When GeTiCSn in P3m1 is calculated with r2SCAN+rVV10 (remark: doubtful: it includes the strain energy of another functional's geometry), the energy of formation is 0.47 eV per atom.
We ran DFT-LDA on AlHf2C MAX phase in P6_3/mmc (remark: doubtful: it includes the strain energy of another functional's geometry) and found that its energy of formation is -0.73 eV per atom.